formula	space group	system	functional	remark	lowest optical phonon at the zone centre (negative if imaginary) [cm⁻¹]
orthorhombic ScLaO3	-	uniaxial strain ε = +4.5% along [100]	r²SCAN	-	87.73
SiGe2C	P-4m2	uniaxial strain ε = +0.5% along [100]	GGA-PBEsol	-	116.9
Hf	P6/mmm	-	GGA-PBE	-	61.73
In2BAlN4	Pm	-	PET-OMat-S (machine-learned potential)	-	-407.6
AlInScN3	P3m1	-	PET-OMAD-S (machine-learned potential)	-	132.9
Nb3W	P4/mmm	+1.6% equibiaxial strain in (100), other strain components zero	PET-OMat-S (machine-learned potential)	-	124.0
InNi2As	Pmn21	-	PET-OMat-S (machine-learned potential)	-	85.11
Al2SeS	R3m	-	PBE+D3(BJ)	-	73.43
hexagonal Gd2O3	-	uniaxial strain ε = -3% along [1-100]	r²SCAN	-	103.3
InGa4As5	I-4m2	-	SevenNet-l3i5 (machine-learned potential)	-	49.57
LiPd4Au2Cd	Pmmm	-	PET-OMat-S (machine-learned potential)	-	48.49
Ga4TiHf	Pmmm	-	PET-OMat-S (machine-learned potential)	-	61.95
SnGe3	P3m1	+4.5% [1-100]/[11-20] shear strain	DFT-LDA	-	41.02
FeVP	F-43m	-	GGA-PBEsol	-	306.4
Cu2TeSe	P-6m2	ε_biax = -1% in the (0001) plane	MACE-MPA-0 (machine-learned potential)	doubtful: it relaxed to a cell whose proportions differ from the given one's by over 8%	74.40
cubic HfO2	-	-	GGA-PBEsol	-	248.2